| compound | space group | case | method | remark | E$_{vac}$ − E$_{VBM}$ [eV] |
|---|---|---|---|---|---|
| ordered MoS$_{0.5}$Se$_{1.5}$ | Cm | two-dimensional (2D) nanosheet, 3L | DFT-LDA | doubtful | 4.85 |